reaction Ru(CH2CHCH2)(cod)* → Ru(CH2CHCH2)* + cod* on Ru(0001), cod: 1,5-cyclooctadiene by harmonic transition-state theory on r²SCAN+rVV10//rev-vdW-DF2 (remark: the same calculation in rev-vdW-DF2 missed its lab check on barriers; only an estimate, as no saddle converged) -> log10 of the forward rate constant in s⁻¹ at 200 °C -5.4, log10 of the forward rate constant in s⁻¹ at 300 °C -1.7, log10 of the forward rate constant in s⁻¹ at 400 °C 0.8, log10 of the reverse rate constant in s⁻¹ at 300 °C, per site at unit coverages -5.8
reaction Al(C2H5)(Cp)* → Al(Cp)* + C2H5* on Al-terminated Al3Ta(110) by harmonic transition-state theory on r²SCAN+rVV10//rev-vdW-DF2 (remark: the same calculation in rev-vdW-DF2 missed its lab check on barriers; no saddle was found on the path) -> log10 of the forward rate constant in s⁻¹ at 200 °C 10.6, log10 of the forward rate constant in s⁻¹ at 300 °C 11.0, log10 of the forward rate constant in s⁻¹ at 400 °C 11.4, log10 of the reverse rate constant in s⁻¹ at 300 °C, per site at unit coverages 13.0